DFT results

Crystal; Case; Theory; avg. NN distance rNN [angstrom]; Thickness between the outermost atoms [angstrom]; Lattice parameter a [angstrom]; b-axis lattice constant [angstrom]; Mean V-site bond distance (CN = 6) [angstrom]
V3S2Se4; 2D form; GGA-PBEsol; 2.376; 3.223; 3.222; 16.79; 2.422